Calculated properties

formula & symmetry & theory & minimum optical phonon frequency ω_min at the Γ point (imaginary modes negative) [cm⁻¹] \\
\hline
Mo4Se2TeS5 & Cm & rVV10 & 98.17 \\